DFT results

## NdMnO3 (Pnma)
r²SCAN+U results
slope of ω(P) for the highest-energy phonon: 3.5 cm-1/GPa
mode Grüneisen parameter of the highest-frequency phonon: 0.86
volumetric elastic modulus: 147 GPa